- ordered Hg0.5Mg0.5Se0.5Te0.5 (Pmm2), in the HgCdSeTe lattice: SCAN calculated band gap 0.57 eV
- LaLuAl2O6 (P4/mmm): HSE06@PBE calculated band gap 4.94 eV
- ordered Hf0.5Zr0.5O2 (Pc): AM05 calculated band gap 3.92 eV
- TiSn2S3Se3 (P3m1): PBE+D3(BJ) calculated band gap 0.21 eV